DFT results

Within HSE06 on r2SCAN geometries, an O atom (bonded to 2 In, 1 Ga and 1 Zn; to 1 In, 1 Ga and 1 Zn without the defect; 3.88 Å from the defect) at interstitial H (charge -1; as H on metal; nearest metals In at 1.8 Å, Ga at 2.4 Å, In at 2.6 Å, In at 3.2 Å and Zn at 3.4 Å) in amorphous oxide with a metal composition of In:Ga:Zn = 2:1:1 (remark: such values missed their lab check; a learned potential made the glass; usually not the lowest form at this charge; includes a lasting rearrangement of the glass) is found to have a C_Q (e²qQ/h) of ¹⁷O of 1.77 MHz.

The recoil ejection of F from the surface of bare TiN(100) + 22.4 F/nm² (5.929 eV primary knock-on atom F in the topmost position, 1 F–Ti bond to the slab, directed along the normal toward vacuum, 0.71 nm² cell, 0 K, one simulation) was studied in r2SCAN molecular dynamics, where its potential energy change ΔV at 7.34 fs along the trajectory equals 1.70 eV, its potential energy change ΔV at 16.66 fs along the trajectory equals 3.46 eV, its potential energy change ΔV at 29.38 fs along the trajectory equals 4.55 eV, its potential energy change ΔV at 42.86 fs along the trajectory equals 4.98 eV and its potential energy change ΔV at 59.7 fs along the trajectory equals 4.87 eV.

Within optB88-vdW//rev-vdW-DF2, CH3C(CH2)CH3* → CH3C(CH)CH3* + H* on Ru(10-15) (remark: the same calculation in rev-vdW-DF2 missed its lab check) is found to have an activation barrier relative to the adsorbed reactant of 0.63 eV and a saddle-point energy with respect to the gaseous reactant of -1.14 eV.

tetragonal (P42/nmc) Hf0.5Zr0.5O2 with Si on 6.25% of the cation sites (clamped to the polar phase's (111) plane at 0% biaxial strain, in its own lowest orientation, one quasi-random Hf15Zr15Si2O64 cell) was studied in r²SCAN (remark: not checked against measurements; the tetragonal cell is distorted, and is tetragonal only on average), where its mean electronic dielectric constant equals 4.76.

Within TASK on r2SCAN geometries, Ge (Fd-3m) doped with 1.85 at.% substitutional Si (8.1×10²⁰ cm⁻³) (neutral dopants arranged periodically, fixed undoped r2SCAN cell, without spin-orbit interaction, Ec evaluated at L) (remark: not checked against measurements) is found to have a Γ-valley offset from the conduction band edge in the undoped material of -0.077 eV, a doping-induced shift of the Γ valley relative to the conduction band edge of 0.022 eV, an energy separation of the Δ valley at 0.81 ΓX from the conduction band edge in the undoped material of 0.439 eV and a Δ(E_valley − Ec), doped minus undoped, for the CB valley at 0.81 of Γ→X of -0.028 eV.

one Na atom on free-standing monolayer 1H-MoS2 with two neighbouring empty S columns was studied in HSE06+rVV10 on r2SCAN+rVV10 geometries (remark: the same calculation in r2SCAN+rVV10 missed its lab check; a lower state that displaces an atom of the sheet isn't counted), where its maximum binding energy over all sites, relative to the free atom (positive = bound) equals 2.92 eV and its lowest-energy-site energy with respect to an adatom on the pristine monolayer equals -1.45 eV.

oxygen interstitial (O_i) in amorphous InGaZnO4 (charge 0, as a peroxide ion, with O bonded to Zn at 1.94 Å, In at 2.19 Å, and O bonded to In at 2.16 Å, In at 2.20 Å, In at 2.30 Å) was studied in r²SCAN (remark: a learned potential made the glass), where its interatomic distance in the O–O bond equals 1.500 Å, its harmonic frequency of the defect's highest localized mode with the host clamped equals 874 cm-1 and its average partial charge of that oxygen from Bader analysis equals -0.71 e.

a free-standing (101) film of 8 cation layers cut from tetragonal (P42/nmc) HfO2 (indexed on a 3.6 × 3.6 × 5.2 Å cell, in-plane lattice relaxed, with areas as cut, bare) was studied in r2SCAN+rVV10 (remark: not checked against measurements; the film left that phase as it relaxed, and what it became depends on the search), where its lower principal in-plane strain from the bulk's lattice (positive if tensile) equals -8.68 %, its higher principal in-plane strain from the bulk's lattice (positive if tensile) equals -4.92 % and its energy gained by relaxing the in-plane lattice equals 89.5 meV per cation.

a substrate-free brookite-type TiO2 film ((100) orientation, 6 cation layers) (Miller indices referred to a 9.2 × 5.4 × 5.1 Å cell, 1 HCl adsorbed per 28 Å² surface cell on each side) was studied in HSE06 on r2SCAN+rVV10 geometries (remark: not checked against measurements; sensitive to the arrangement of H; the k-mesh can miss a band edge), where its VBM depth below the mean vacuum level of the two faces equals 9.16 eV, its depth of the conduction band minimum below the vacuum level, averaged over both faces equals 5.42 eV and its calculated electronic band gap (counting any surface states) equals 3.7 eV.

Within harmonic transition-state theory on optB88-vdW//rev-vdW-DF2, the reaction CCHCH2CCCH2CHC* → CCHCH2CCCHCHC* + H* on Ir(211) (remark: the same calculation in rev-vdW-DF2 missed its lab check on barriers) is found to have a log10 of the rate constant of the forward reaction in s⁻¹ at 200 °C of 9.0, a log10 of the rate constant of the forward reaction in s⁻¹ at 300 °C of 9.8, a log10 of the rate constant of the forward reaction in s⁻¹ at 400 °C of 10.4 and a log10(k_rev/s⁻¹) at 300 °C, per site at unit coverages of 3.3.

an isolated pair of neutral Cr and Zn atoms (lowest electronic state found, relative to the separate atoms) was studied in scalar-relativistic r2SCAN (remark: not checked against measurements), where its interaction energy at a separation of 0.6 Å equals 625.1 eV, its interaction energy at a separation of 0.7 Å equals 358.4 eV, its interaction energy at a separation of 0.8 Å equals 218.7 eV, its interaction energy at a separation of 0.9 Å equals 137.8 eV, its interaction energy at a separation of 1 Å equals 88.31 eV and its interaction energy at a separation of 1.1 Å equals 57.01 eV.

Within optB88-vdW//rev-vdW-DF2, adsorbed NiCl on Al/Ni-terminated NiAl(110) (remark: the same calculation in rev-vdW-DF2 missed its lab check) is found to have a formation energy E_f with respect to solid nickel and gaseous HCl and H2 of -0.59 eV.